Calculated properties

Task: estimate the GGA-PBEsol result for Ir3RhCo6 [P3m1].
Answer: density of states within about 0.2 eV of the Fermi level 1.188 states/eV per atom, spin polarisation near the Fermi level 2.17 % and largest spin moment on one atom 1.750 μB

Q: What does HISS give for Ti5Al2C3 MAX phase (+2% uniaxial strain along [11-20])?
A: The density of states within about 0.2 eV of the Fermi level is 0.214 states/eV per atom, the energy relative to the unstrained cell is 5.877 meV/atom and the uniaxial stress, positive in tension is 7.183 GPa.

Task: estimate the LDA result for In5N3As2 [#160] (remark: doubtful).
Answer: density of states within about 0.2 eV of the Fermi level 0.109 states/eV per atom

Task: estimate the SG4 result for NiPtBi3 [#11] (-0.75% uniaxial strain along [001]).
Answer: density of states within about 0.2 eV of the Fermi level 0.527 states/eV per atom

Task: estimate the BLYP result for Nb5W4 [#139] (-1.5% biaxial strain in the (001) plane).
Answer: density of states within about 0.2 eV of the Fermi level 0.706 states/eV per atom

Q: What does r2SCAN+rVV10 give for V3Al [#123]?
A: The density of states within about 0.2 eV of the Fermi level is 0.774 states/eV per atom, the mean Fermi velocity is 2.354 10⁵ m/s and the energy relative to the P63/mmc structure is -77.68 meV/atom.

Q: What does GGA-PBEsol give for CrNi6Sb [#123]?
A: The density of states within about 0.2 eV of the Fermi level is 1.010 states/eV per atom, the spin polarisation near the Fermi level is 51.75 % and the largest spin moment on one atom is 1.948 μB.

Q: What does LDA give for YAu4In [#65] (on the lattice of YZn4In)?
A: The density of states within about 0.2 eV of the Fermi level is 0.486 states/eV per atom.

Task: estimate the optB88-vdW result for Pd5Ag [#12].
Answer: density of states within about 0.2 eV of the Fermi level 1.757 states/eV per atom

Task: estimate the TM result for Pd2TeSe6 [#162] (remark: doubtful).
Answer: density of states within about 0.2 eV of the Fermi level 0.405 states/eV per atom

Q: What does r2SCAN+SOC give for LaFeSi [#129] (+3% biaxial strain in the (100) plane)?
A: The density of states within about 0.2 eV of the Fermi level is 0.919 states/eV per atom, the energy relative to the unstrained cell is 12.32 meV/atom and the mean in-plane stress, positive in tension is 3.054 GPa.

Q: What does HSE12 give for WC-type niobium mononitride [#187]?
A: The density of states within about 0.2 eV of the Fermi level is 0.021 states/eV per atom.

Task: estimate the revTPSS result for Cr2B [I4/mcm].
Answer: density of states within about 0.2 eV of the Fermi level 0.822 states/eV per atom

Task: estimate the HSE result for TaNiSi3 [#10].
Answer: density of states within about 0.2 eV of the Fermi level 0.351 states/eV per atom

Task: estimate the r²SCAN result for HfPtNi4 [#216].
Answer: density of states within about 0.2 eV of the Fermi level 0.906 states/eV per atom

Task: estimate the MGGAC result for VCo3Ge3Si [R3].
Answer: density of states within about 0.2 eV of the Fermi level 0.854 states/eV per atom

Task: estimate the HISS result for Nb5WCo4 [P4/mmm] (+1.5% uniaxial strain along [001], other dimensions held).
Answer: density of states within about 0.2 eV of the Fermi level 0.592 states/eV per atom

Q: What does HSE give for AgCuZn4 [#12] (-3% biaxial strain in the (100) plane) (remark: doubtful: it relaxed to a cell whose proportions differ from the given one's by over 8%)?
A: The density of states within about 0.2 eV of the Fermi level is 0.182 states/eV per atom, the energy relative to the unstrained cell is 5.935 meV/atom and the mean in-plane stress, positive in tension is -1.580 GPa.

Task: estimate the PBEsol+SOC result for HfWTi2Si4 [#25].
Answer: density of states within about 0.2 eV of the Fermi level 0.522 states/eV per atom

Q: What does vdW-DF-cx give for ZrHf3Si3Ge [#6] (on the lattice of ZrTi3Si3Ge)?
A: The density of states within about 0.2 eV of the Fermi level is 0.233 states/eV per atom.

Task: estimate the GGA-PBEsol result for Sc3InO [#221] (+1.5% uniaxial strain along [111]).
Answer: density of states within about 0.2 eV of the Fermi level 0.645 states/eV per atom, energy relative to the unstrained cell 1.996 meV/atom and uniaxial stress, positive in tension 2.560 GPa

Q: What does HSE give for Rh6Pt [#12]?
A: The density of states within about 0.2 eV of the Fermi level is 0.894 states/eV per atom.

Task: estimate the mBEEF result for BaAg2ZnPb [#44].
Answer: density of states within about 0.2 eV of the Fermi level 0.351 states/eV per atom

Task: estimate the BEEF-vdW result for TiCo2Zn3 [#65] (on the lattice of MnCo2Zn3).
Answer: density of states within about 0.2 eV of the Fermi level 0.803 states/eV per atom

Q: What does r²SCAN give for ZrTaV6 [#38]?
A: The density of states within about 0.2 eV of the Fermi level is 1.495 states/eV per atom.

Q: What does r²SCAN give for ZrMoN2 [#166]?
A: The density of states within about 0.2 eV of the Fermi level is 0.501 states/eV per atom and the mean Fermi velocity is 4.893 10⁵ m/s.

Task: estimate the GGA-PBEsol result for Fe2PtPdNi4 [#123].
Answer: density of states within about 0.2 eV of the Fermi level 0.807 states/eV per atom, spin polarisation near the Fermi level -60.33 %, largest spin moment on one atom 3.014 μB, magnetocrystalline anisotropy (positive for an easy axis) 0.032 meV/atom, magnetocrystalline anisotropy per volume (positive for an easy axis) 0.426 MJ/m³ and orbital moment of the most magnetic element 0.066 μB

Q: What does r²SCAN give for MnP-type zirconium monotelluride (+4.5% shear strain between [010] and [001])?
A: The density of states within about 0.2 eV of the Fermi level is 0.397 states/eV per atom, the energy relative to the unstrained cell is 7.756 meV/atom and the shear stress is 2.213 GPa.

Task: estimate the rev-vdW-DF2 result for PbSiP2 [#156] (-1.5% biaxial strain in the (0001) plane).
Answer: density of states within about 0.2 eV of the Fermi level 0.086 states/eV per atom, energy relative to the unstrained cell 4.845 meV/atom and mean in-plane stress, positive in tension -1.954 GPa

Task: estimate the GGA-PBEsol result for W2CoCuAl4 [#166] (on the lattice of Ti2CoCuAl4).
Answer: density of states within about 0.2 eV of the Fermi level 0.810 states/eV per atom

Q: What does HSE give for Cu3CS4 [#121] (+1% uniaxial strain along [001], other dimensions held) (remark: doubtful: the average over energy may be far from the value at the Fermi level itself, and can even change the other way)?
A: The density of states within about 0.2 eV of the Fermi level is 0.572 states/eV per atom.

Task: estimate the r²SCAN result for Sn6Si3C [#119] (remark: doubtful).
Answer: density of states within about 0.2 eV of the Fermi level 0.170 states/eV per atom